monoclinic MnNi₄Cu (P2₁/m) by r2SCAN → magnetization M 1.03 Bohr magnetons per atom
tetragonal Rb₂TlVOF₅ (I4mm) by r2SCAN+U → magnetization M 0.10 Bohr magnetons per atom